First-principles data

With r2SCAN+SOC, we obtain for Ba₃Hf₃Sb₂P₄ (space group P-1) (remark: doubtful: it includes the strain energy of another functional's geometry) an energy of mixing ΔE_mix (reference states: BaHfP₂ and BaHfSb₂, both in space group R-3m) of 36.15 meV per atom.